Q: What does WC give for MgZn4O5 (space group I-4m2) (under biaxial strain of +3% in the (110) plane, other dimensions fixed)?
A: The hole effective mass mh* harmonically averaged over directions is 0.550 m0.

Q: What does r2SCAN give for GeC (space group P63/mmc) (remark: doubtful)?
A: The hole effective mass mh* harmonically averaged over directions is 0.461 m0.

Q: What does PBEsol give for chalcopyrite ZnGeP2 (space group I-42d) (ε_[001] = +1%, uniaxial)?
A: The hole effective mass mh* harmonically averaged over directions is 0.188 m0, the energy relative to the unstrained structure is 0.549 meV atom⁻¹ and the uniaxial stress (tension positive) is 0.933 GPa.
As measured, unstrained ZnGeP2 (I-42d) has a hole mass of 0.5 m_e (260 to 430 K, transport).

Task: estimate the PBEsol result for RbNaH2O2 (space group Pm) (remark: doubtful).
Answer: hole effective mass mh* harmonically averaged over directions 1.665 m0